1. Si adsorbed on free-standing single-layer 2H-WSe₂: r2SCAN+rVV10 (remark: such values missed their lab check) transition level above valence band (+2/+1) -0.06 eV, transition level below conduction band (+2/+1) 1.76 eV, transition level relative to the vacuum level (+2/+1) -5.40 eV, transition level above valence band (+1/0) 0.46 eV, transition level below conduction band (+1/0) 1.24 eV, transition level relative to the vacuum level (+1/0) -4.88 eV
2. amorphous HfO₂ sandwiched between W(110) electrodes with 6.2 additional O atoms/nm², Hf atom (bonded to 7 O at 2.05 to 2.35 Å; 3.1 Å into the amorphous HfO2 from the electrode's outer plane) in a stack: r2SCAN ΔSCF (remark: atoms' shifts narrowly missed their lab check; one small model of the interface; the stack has a lower, rebuilt form; a final state screened by an electron from the metal, up to 1 eV under the poorly screened one; the oxide's binding energies are probably too high) difference of the Hf 4f binding energy from that of gaseous HfF4 (the solid's counted from the Fermi level, and the gas's from the vacuum level) -8.55 eV
3. alpha-quartz silica (space group P3₂21), Au_Si, charge -2, spin 1/2, about C1 symmetry, nucleus: O with 1 Si at 1.55 Å and 1 Au at 2.38 Å, 2.38 Å from the atom with the most spin: HSE06 net p spin on the atom (in its PAW sphere) 0.050 electrons
4. Te-substitutional Ge in freestanding ML 2H-MoTe₂: HSE06 (remark: such sites, shapes and spins missed their lab check) net spin moment (charge -1) 1 μB, distance from the Ge atom to its nearest neighbour, Mo (charge -1) 2.54 Å, Bader charge of the Ge atom (charge -1) -0.11 e, net spin moment (charge -2) 0.0 μB, distance from the Ge atom to its nearest neighbour, Mo (charge -2) 2.64 Å, Bader charge of the Ge atom (charge -2) -0.17 e
5. single W adatom on the Mo(110) surface whose outermost layer is one-quarter In: PBEsol (remark: the same calculation in r2SCAN+rVV10 missed its lab check on metal adatoms; the added element's arrangement is assumed) adsorption energy from the free atom (negative if bound) -7.045 eV
6. amorphous phase of In-Ga-Zn-O with 2:1:2 cation stoichiometry, O atom (neighbours Zn at 1.95 Å (which has 4 O), In at 2.07 Å (6 O), In at 2.12 Å (5 O); 2.42 Å from the defect) at an O vacancy holding two H (charge +1; as two H on metals; the missing O was bonded to 3 In and 1 Zn; nearest metals In at 2.0 Å, Zn at 2.1 Å, In at 2.3 Å, In at 2.5 Å and Zn at 3.6 Å): r2SCAN (remark: a learned potential made the glass; the structure isn't a minimum in HSE06; this form is never the stable one in HSE06) net s spin on the atom (in its PAW sphere) 0.003 electrons, net p spin on the atom (in its PAW sphere) 0.112 electrons
7. gas-phase reaction Ti(C5Me5)(OMe)3 + HF → TiF(OMe)3 + C5Me5H: ωB97M-V//PBE0-D3(BJ) (remark: not checked against measurements; the barrier from the reactants' complex may be much higher) activation enthalpy at 298 K (one step, from separated reactants) 78.4 kJ/mol, Gibbs energy of activation at 298 K and 1 bar (one step, from separated reactants) 121 kJ/mol, Gibbs energy of activation at 500 K and 1 bar (one step, from separated reactants) 151 kJ/mol, Gibbs energy of activation at 700 K and 1 bar (one step, from separated reactants) 182 kJ/mol
8. the gas-phase dissociative ionization e⁻ + MoCl5(OH) → MoCl4(OH)⁺ + Cl + 2 e⁻: r2SCAN-D4//ωB97X-D3(BJ) (remark: not checked against measurements) thermochemical threshold energy at 0 K 10.38 eV
9. Si (silicon), B_Si–V_Si pair, charge 0, Cs symmetry, local vibrational mode: the 2nd highest of 2: RPBE at r2SCAN's lattice harmonic wavenumber (64-site cell, one k-point) 684 cm-1
10. hydroxylated monoclinic HfO2(-111), with 2.3 terminal OH and 2.3 bridging OH per nm², band of the bend of CH bonded to two C (mixed with the bend of NH bonded to C and Hf; C-C stretch of CH bonded to two C; the 3rd highest in wavenumber of 9 such; one mode per cell) at the reacting site after the step OH* + aniline → NHPh* + H2O, 1.3 nm² cell: PBEsol (remark: such values missed their lab check in r2SCAN+rVV10; the product may have lower forms) harmonic wavenumber 1290 cm-1
11. RuCpEt(CO)2 adsorbed on TiN(111), with a full layer of NH in the places of the next N, coverage 1.08 per nm², intact: r2SCAN+rVV10 (remark: not checked against measurements; an idealized termination) adsorption energy (negative if bound) -0.74 eV
12. C11b molybdenum disilicide, Cu_Mo: PBEsol (remark: not checked against measurements) relaxation volume 0.4 Å³, slope of the formation energy with tensile biaxial strain in the (001) plane -48 meV/%, slope of the formation energy with tensile strain under uniaxial stress along [100] -18 meV/%
13. the reaction 3 Ir(acac)(CO)2(g) + 10 SiH2I2(g) → Ir3Si5(s) + 3 CH3C(O)CHCCH2(g) + 5 SiI4(g) + 3/2 CO2(g) + 9/2 CO(g) + 10 H2(g) + 3/2 H2O(g), acac: acetylacetonate: RPBE//rev-vdW-DF2 (remark: this method missed its lab check, putting depositions too far uphill) electronic reaction energy 3.24 eV, reaction free energy with each gas at 1 bar (200 °C) -4.76 eV, reaction free energy with each gas at 1 bar (300 °C) -6.24 eV, reaction free energy with each gas at 1 bar (400 °C) -7.72 eV
14. gas-phase reaction ZnI2 → ZnI + I: a collision-limit estimate on r2SCAN-D4//PBE0-D3(BJ) (remark: not checked against measurements) log10 of an upper bound on the high-pressure rate constant in s⁻¹ (200 °C) -16.6, log10 of an upper bound on the high-pressure rate constant in s⁻¹ (300 °C) -10.7, log10 of an upper bound on the high-pressure rate constant in s⁻¹ (400 °C) -6.6
15. Co(0001) at zero adsorbate coverage, etch step XeF2(g) → F (on 3 Co) + XeF (on 2 Co) (XeF2 breaking its Xe-F bond), A = 0.84 nm² per surface cell: r2SCAN+rVV10 zero-point correction to the reaction energy (from the separated reactants to the product) 0.00 eV
16. cleavage of Ir(CH₂CHCH₂)(CO)* into Ir(CO)* and CH₂CHCH₂* on IrSi(011) terminated by Si (axis convention b < a < c): rev-vdW-DF2 Ir-C distance in the transition state (breaking bond) 3.05 Å, magnitude of the transition state's imaginary frequency (rigid slab) 56 cm-1, net Bader charge on the adsorbate in the transition state -1.09 e, zero-point correction to the forward barrier -0.01 eV